Calculated properties

r2SCAN meta-GGA run on Ba2SrCdS4 in #10 finished: mass per unit volume = 4.432 g cm⁻³, mean NN distance = 2.977 Å, a = 7.463 Å, lattice constant b = 4.305 Å, c-axis lattice parameter = 7.486 Å, lattice parameter β (conventional cell) = 110.1 degrees
rVV10 run on ordered AlSe0.25S0.75 in #8 finished: average volume per atom = 23.2 Å^3/atom